Compound & Case & Method & Surface-normal dipole of the simulation cell at the TS minus that of the surface before reaction (positive outwards) [e Å] & TS partial charge on the reacting N atom (Hirshfeld partitioning) [e] & TS partial charge on the reacting H atom (Hirshfeld partitioning) [e] & TS partial charge on the reacting Al atom (Hirshfeld partitioning) [e] & TS partial charge on the reacting C atom (Hirshfeld partitioning) [e] & Outward dipole moment change Δμ per cell after the reaction step, relative to the surface before it, excluding any gas-phase product [e Å] \\
\hline
Si(100)-2×1 surface with one NH2 and one H per dimer and all NH2 groups aligned on one side of the row & reaction N-H* + AlMe2(OiPr) → N-AlMe(OiPr)* + CH4 (first ligand exchange), cell area 1.18 nm² & r²SCAN+rVV10 & 0.06 & -0.30 & 0.06 & 0.50 & -0.21 & 0.29 \\